First-principles data

According to PBEsol, RbSbF4 (C2, monoclinic) has a ΔHf of -2.53 eV/atom. According to PBEsol, titanium niobium carbide (TiNb4C4) (I4/m, tetragonal) has a ΔHf of -0.72 eV/atom. According to r²SCAN, Ba2GeO4 (P21/c) has a ΔHf of -2.76 eV/atom. At the PBEsol level, magnesium molybdenum manganese boride (MgMoMn2B4) (Pmmm, orthorhombic) shows a ΔHf of -0.38 eV/atom. According to RPA@r2SCAN, strontium silver telluride (SrAg2Te2) (I4/mmm, tetragonal) has a ΔHf of -0.79 eV/atom. At the MACE-MPA-0 (machine-learned potential) level, V2MoTiN4 (P-6m2) shows a ΔHf of -0.97 eV/atom. According to r²SCAN, Cd2SeO (P-4m2) has a ΔHf of -0.91 eV/atom. At the PET-OMat-S (machine-learned potential) level, FeCoPd4Cu10 (C2/m) shows a ΔHf of 0.05 eV/atom. At the SevenNet-l3i5 (machine-learned potential) level, intermetallic Pd3Mg7 (Im-3m, cubic) shows a ΔHf of -0.43 eV/atom. According to PBEsol, Sc4CSeS (Imma, orthorhombic) has a ΔHf of -1.25 eV/atom. At the PET-OMAD-S (machine-learned potential) level, scandium indium nitride (Sc5In2N7) (C2/m, monoclinic) (ordered C2/m structure with 38% unlike-atom pairs) shows a ΔHf of -1.43 eV/atom. At the r²SCAN level, Ge2Sn7C3 (Cm, monoclinic) shows a ΔHf of 0.60 eV/atom. According to MACE-MPA-0 (machine-learned potential), ScIrRuB2 (I-4m2) has a ΔHf of -0.59 eV/atom. At the LDA level, C2H6Mg (P21/c, monoclinic) (remark: doubtful: it includes the strain energy of another functional's geometry) shows a ΔHf of -0.19 eV/atom. At the HSE06 level, intermetallic FePt6Pd (Pmm2, orthorhombic) (remark: doubtful: it includes the strain energy of another functional's geometry) shows a ΔHf of -0.17 eV/atom. According to PET-OMat-S (machine-learned potential), Zr2AuGa3 (R-3m) has a ΔHf of -0.53 eV/atom.